We ran r2SCAN on GaAl5As6 (space group C222, #21) and found that its calculated density is 3.959 g/cc, its average distance from each atom to its closest neighbor is 2.457 Å, its cell parameter a is 5.677 Å, its cell length b is 17.03 Å, its lattice parameter c is 5.677 Å and its average nearest-neighbor distance at the 4-coordinate As site is 2.458 Å. We ran PBEsol on LaYOs4 (space group F-43m, #216) and found that its calculated density is 15.03 g/cc, its average distance from each atom to its closest neighbor is 2.833 Å, its cell parameter a is 7.589 Å and its average nearest-neighbor distance at the 6-coordinate Os site is 2.683 Å. When Ti3WRu4 (space group Pmmm) is calculated with r2SCAN, the calculated density is 10.46 g/cc, the average distance from each atom to its closest neighbor is 2.652 Å, the cell parameter a is 3.047 Å, the cell length b is 4.365 Å, the lattice parameter c is 8.731 Å and the average nearest-neighbor distance at the 8-coordinate W site is 2.673 Å. When Sr2MnSO6 (space group Fm-3m, #225) is calculated with r2SCAN (remark: not the ground state), the calculated density is 5.356 g/cc, the average distance from each atom to its closest neighbor is 1.939 Å, the cell parameter a is 7.630 Å and the average nearest-neighbor distance at the 6-coordinate S site is 1.694 Å. When Sr2Au (space group Fm-3m) is calculated with r2SCAN, the calculated density is 5.560 g/cc, the average distance from each atom to its closest neighbor is 3.305 Å, the cell parameter a is 7.633 Å and the average nearest-neighbor distance at the 8-coordinate Au site is 3.305 Å. When RbHI2 (space group C2/c) is calculated with r2SCAN+rVV10, the calculated density is 3.489 g/cc, the average distance from each atom to its closest neighbor is 2.236 Å, the cell parameter a is 11.20 Å, the cell length b is 6.025 Å, the lattice parameter c is 10.72 Å and the angle between the a and c axes of the conventional cell is 116.5 deg. We ran r2SCAN on ordered Mg0.5Zn0.5Se (space group P-4m2, #115) (1 + 1 superlattice) and found that its calculated density is 4.209 g/cc, its average distance from each atom to its closest neighbor is 2.493 Å, its cell parameter a is 4.095 Å, its lattice parameter c is 5.827 Å, its mean bond length at the Zn site for 4-fold coordination is 2.472 Å and its mean bond length at the Mg site for 4-fold coordination is 2.554 Å. We ran r2SCAN on In2CF2 (space group P-3m1, #164) and found that its calculated density is 7.087 g/cc, its average distance from each atom to its closest neighbor is 2.356 Å, its cell parameter a is 3.582 Å, its lattice parameter c is 5.898 Å and its average nearest-neighbor distance at the 7-coordinate In site is 2.373 Å.